r²SCAN+rVV10 predicts that Cu substituting for Pt (4-fold site) in Sr2MnPt3Si4 (C222) (1 in 9) has an electronic density of states near the Fermi level (within about 0.4 eV) of 0.413 states/eV per atom, a spin polarisation of the electronic states near the Fermi level of 0.98 %, a total spin magnetic moment of the cell of 10.37 μB and a largest single-site spin moment (m$_{max}$) of 3.669 μB. PBEsol predicts that Cr substituting for Sn in L12 Ni3Sn (Pm-3m) (1 in 8) has an electronic density of states near the Fermi level (within about 0.4 eV) of 0.828 states/eV per atom and a largest single-site spin moment (m$_{max}$) of 1.254 μB.